1. pristine (100) surface of TiN, reaction [C4H10N]* + Mo(CO)6 → [C4H10N]Mo(CO)5* + CO at a full inhibitor layer of butylamine (bound by BuNH2 → C4H10N* + ½ H2; 5.6 per nm²), 1.78 nm² cell, gas at 10 Pa: transition-state theory on rev-vdW-DF2//r²SCAN+rVV10 (remark: not checked against measurements; from a constrained structure, not a true saddle; with estimated vibrations) log10 γ (γ = reaction probability per collision) at 250 °C -43.5
2. amorphous SiO<sub>2</sub> with a methylated surface, used as a model of SiOCH, having 2.8 Si-CH<sub>3</sub> and 1.4 OH per square nanometer, reaction O-H* + Cu(hfac)2 → O-Cu(hfac)* + Hhfac (Cu(hfac)2 = bis(hexafluoroacetylacetonato)copper) at a full inhibitor layer of (dimethylamino)trimethylsilane (bound by SiMe3(NMe2) + H* → SiC3H9* + C2H7N; 0.7 per nm²), 1.45 nm² cell, gas at 10 Pa: transition-state theory on r²SCAN+rVV10 (remark: not checked against measurements; no saddle was found; one patch of a glass that a learned potential made; the products lie above the transition state; the slab may have a lower form; with estimated vibrations) log10 γ (γ = reaction probability per collision) at 250 °C -11.5
3. clean amorphous HfO<sub>2</sub>, reaction MoF6 → MoF5* + F*, 1.19 nm² cell, gas at 10 Pa: transition-state theory on optB88-vdW//r²SCAN+rVV10 (remark: r2SCAN+rVV10 missed its lab check on sticking probabilities; a higher saddle may lie on the way; a lower, reacted state exists; an upper limit; no saddle was found; one patch of a glass that a learned potential made) log10 γ (γ = reaction probability per collision) at 250 °C 0.0